crystal; case; theory; remark; result
cyclo[C(CHCH₂)CHCHCHCH]_ads → cyclo[C(CHCH)CHCHCHCH]_ads + H_ads at the molybdenum (110) surface; -; optB88-vdW//rev-vdW-DF2; the same calculation in rev-vdW-DF2 missed its lab check; E_a from the adsorbed reactant 0.79 eV
elementary step cyclo-CH(O)CHCHCHCH* → (Cp)* + O* over Ru(0001); -; r2SCAN+rVV10//rev-vdW-DF2; the same calculation in rev-vdW-DF2 missed its lab check; E_a from the adsorbed reactant 0.25 eV
Rh–acac bond cleavage on Rh(211) (Rh(acac)(CO)* → Rh(CO)* + acac*); acac: acetylacetonate; optB88-vdW//rev-vdW-DF2; the same calculation in rev-vdW-DF2 missed its lab check; E_a from the adsorbed reactant 0.39 eV
reaction H2* → 2 H* on Ir(111) precovered with 2.5 (MeCp) per nm²; surface cell area 1.61 nm²; RPBE//rev-vdW-DF2; the saddle is mainly another motion than the bond's breaking; "E_a from the adsorbed reactant 0.61 eV; E_a,rev (from separately adsorbed products) 1.05 eV; transition-state energy relative to the gas-phase reactant 0.64 eV"